amorphous indium gallium zinc oxide with an atomic ratio of In:Ga:Zn = 3:1:2, In atom (neighbours O at 2.07, 2.11, 2.12, 2.20 and 2.37 Å; nearest metal Zn at 3.02 Å; 2.43 Å from the defect) at an O vacancy (charge +1; the missing O was bonded to 4 In; nearest metals In at 1.9 Å, In at 2.2 Å, In at 2.3 Å, In at 2.4 Å and Ga at 3.4 Å) / LAK on r2SCAN geometries (remark: a learned potential made the glass; it may ionize in a larger cell) / s contribution to the local spin moment in the PAW sphere: 0.008 electrons / p-projected spin density integrated over the atomic PAW sphere: 0.004 electrons / local d spin magnetization in the PAW sphere: 0.005 electrons
amorphous indium gallium zinc oxide with an atomic ratio of In:Ga:Zn = 2:1:2, In atom (neighbours O at 2.05, 2.13, 2.15, 2.17 and 2.23 Å; nearest metal Ga at 2.89 Å; 2.36 Å from the defect) at an O vacancy (charge +1; the missing O was bonded to 3 In and 1 Ga; nearest metals Ga at 1.8 Å, In at 2.4 Å, In at 2.4 Å, In at 2.5 Å and Ga at 3.6 Å) / DFT-r2SCAN (remark: a learned potential made the glass; this form is never the stable one in HSE06) / s contribution to the local spin moment in the PAW sphere: 0.002 electrons / p-projected spin density integrated over the atomic PAW sphere: 0.001 electrons / local d spin magnetization in the PAW sphere: 0.002 electrons
a-In-Zn-O (cation ratio In:Zn = 5:1), In atom (neighbours O at 2.05, 2.14, 2.20, 2.26 and 2.32 Å; nearest metal In at 3.29 Å; 3.48 Å from the defect) at an O vacancy (charge +1; the missing O was bonded to 3 In; nearest metals In at 2.3 Å, In at 2.4 Å, In at 2.8 Å, In at 3.0 Å and In at 3.2 Å) / LAK on r2SCAN geometries (remark: a learned potential made the glass; it may ionize in a larger cell; this form is never the stable one in HSE06) / s contribution to the local spin moment in the PAW sphere: 0.005 electrons / p-projected spin density integrated over the atomic PAW sphere: -0.001 electrons / local d spin magnetization in the PAW sphere: 0.000 electrons
a-InGaZnO4 (cooling rate 3 K/ps), O atom (neighbours Ga at 1.85 Å (which has 3 O), Ga at 1.93 Å (4 O), Ga at 1.94 Å (4 O); 3.0 Å from the defect) at an O vacancy (charge +1; the missing O was bonded to 1 In and 2 Ga; nearest metals Ga at 1.8 Å, Ga at 2.0 Å, In at 2.5 Å, In at 3.2 Å and Ga at 3.7 Å) / LAK on r2SCAN geometries (remark: a learned potential made the glass; this form is never the stable one in HSE06) / s contribution to the local spin moment in the PAW sphere: 0.005 electrons / p-projected spin density integrated over the atomic PAW sphere: 0.050 electrons
a-Ga-Zn-O (cation ratio Ga:Zn = 1:1), Ga atom (neighbours O at 1.83, 1.85, 1.85 and 1.86 Å; nearest metal Zn at 3.05 Å; 4.88 Å from the defect) at an O vacancy (charge +1; the missing O was bonded to 3 Ga; nearest metals Ga at 1.8 Å, Ga at 2.0 Å, Ga at 2.1 Å, Zn at 3.3 Å and Zn at 3.6 Å) / LAK on r2SCAN geometries (remark: a learned potential made the glass; this form is never the stable one in HSE06) / s contribution to the local spin moment in the PAW sphere: 0.003 electrons / p-projected spin density integrated over the atomic PAW sphere: 0.003 electrons / local d spin magnetization in the PAW sphere: 0.002 electrons
non-crystalline Ga2O3, Ga atom (neighbours O at 1.83, 1.83 and 1.87 Å; nearest metal Ga at 2.82 Å; 2.0 Å from the defect) with the most spin in its sphere at an O vacancy holding one H (charge 0; as H on metal; the missing O was bonded to 3 Ga; nearest metals Ga at 1.7 Å, Ga at 2.0 Å, Ga at 2.2 Å, Ga at 3.0 Å and Ga at 3.4 Å) / LAK on r2SCAN geometries (remark: a learned potential made the glass; this form is never the stable one in HSE06) / s contribution to the local spin moment in the PAW sphere: 0.076 electrons / p-projected spin density integrated over the atomic PAW sphere: 0.079 electrons / local d spin magnetization in the PAW sphere: 0.015 electrons
amorphous indium gallium zinc oxide with an atomic ratio of In:Ga:Zn = 3:1:1, In atom (neighbours O at 2.11, 2.12, 2.17, 2.18 and 2.22 Å; nearest metal Ga at 3.00 Å; 2.24 Å from the defect) at an O vacancy (charge +1; the missing O was bonded to 4 In; nearest metals In at 2.1 Å, In at 2.2 Å, In at 2.6 Å, In at 2.6 Å and In at 3.7 Å) / LAK on r2SCAN geometries (remark: a learned potential made the glass; the structure isn't a minimum in HSE06; it may ionize in a larger cell; this form is never the stable one in HSE06) / s contribution to the local spin moment in the PAW sphere: 0.027 electrons / p-projected spin density integrated over the atomic PAW sphere: 0.020 electrons / local d spin magnetization in the PAW sphere: 0.006 electrons
a-Ga-Zn-O (cation ratio Ga:Zn = 2:1), Zn atom (neighbours O at 1.96, 1.99, 1.99 and 2.06 Å; nearest metal Ga at 2.82 Å; 4.5 Å from the defect) at an O vacancy (charge +1; the missing O was bonded to 1 Ga and 2 Zn; nearest metals Zn at 1.5 Å, Ga at 2.0 Å, Zn at 2.8 Å, Ga at 3.0 Å and Zn at 3.1 Å) / HSE06 on r2SCAN geometries (remark: a learned potential made the glass; this form is never the stable one in HSE06) / s contribution to the local spin moment in the PAW sphere: 0.002 electrons / p-projected spin density integrated over the atomic PAW sphere: 0.002 electrons / local d spin magnetization in the PAW sphere: 0.001 electrons
a-Ga-Zn-O (cation ratio Ga:Zn = 1:2), O atom (neighbours Ga at 1.84 Å (which has 4 O), Zn at 1.94 Å (4 O), Zn at 2.04 Å (4 O); 2.88 Å from the defect) at an O vacancy (charge +1; the missing O was bonded to 1 Ga and 2 Zn; nearest metals Ga at 1.7 Å, Zn at 2.0 Å, Zn at 2.3 Å, Ga at 3.2 Å and Ga at 3.5 Å) / DFT-r2SCAN (remark: a learned potential made the glass; this form is never the stable one in HSE06) / s contribution to the local spin moment in the PAW sphere: 0.007 electrons / p-projected spin density integrated over the atomic PAW sphere: 0.045 electrons
amorphous In-Ga-Zn oxide (In:Ga:Zn = 2:1:1), In atom (neighbours O at 2.12, 2.12, 2.17 and 2.20 Å; nearest metal Zn at 3.08 Å; 1.89 Å from the defect) with the most spin in its sphere at an O vacancy (charge +1; the missing O was bonded to 1 In, 1 Ga and 1 Zn; nearest metals Ga at 1.7 Å, In at 1.9 Å, Zn at 2.0 Å, Ga at 3.2 Å and Zn at 3.5 Å) / HSE06 on r2SCAN geometries (remark: a learned potential made the glass; this form is never the stable one in HSE06) / s contribution to the local spin moment in the PAW sphere: 0.079 electrons / p-projected spin density integrated over the atomic PAW sphere: 0.062 electrons / local d spin magnetization in the PAW sphere: 0.012 electrons
amorphous In-Ga-Zn oxide (In:Ga:Zn = 4:1:1), In atom (neighbours O at 2.03, 2.10, 2.12 and 2.15 Å; nearest metal In at 3.04 Å; 2.24 Å from the defect) at an O vacancy (charge +1; the missing O was bonded to 4 In; nearest metals In at 1.8 Å, In at 2.1 Å, In at 2.2 Å, In at 2.6 Å and In at 3.6 Å) / DFT-r2SCAN (remark: a learned potential made the glass; this form is never the stable one in HSE06) / s contribution to the local spin moment in the PAW sphere: 0.005 electrons / p-projected spin density integrated over the atomic PAW sphere: 0.006 electrons / local d spin magnetization in the PAW sphere: 0.004 electrons
amorphous indium gallium zinc oxide with an atomic ratio of In:Ga:Zn = 1:1:2, O atom (neighbours Ga at 1.82 Å (which has 4 O), Ga at 1.85 Å (3 O), Zn at 1.97 Å (4 O); 3.39 Å from the defect) at an O vacancy (charge +1; the missing O was bonded to 2 Ga and 1 Zn; nearest metals Ga at 1.9 Å, Zn at 2.6 Å, Ga at 2.9 Å, Zn at 3.1 Å and Zn at 3.2 Å) / HSE06 on r2SCAN geometries (remark: a learned potential made the glass; this form is never the stable one in HSE06) / s contribution to the local spin moment in the PAW sphere: 0.008 electrons / p-projected spin density integrated over the atomic PAW sphere: 0.054 electrons